S4 Se2 Ta2 V1 (space group R3m) / r²SCAN+rVV10 / plasma energy 1.82 eV / r.m.s. Fermi speed 2.59 ×10⁵ m/s / interconnect figure of merit ρλ 44.7 ×10⁻¹⁶ Ω m² / lowest plasma frequency ωp 0.29 eV / largest principal value of ωp 2.22 eV / ρ0λ along the best axis 30.3 ×10⁻¹⁶ Ω m²
Br3 Mn1 Tl1 (space group Pnma) / HSE06 / calculated band gap 3.3 eV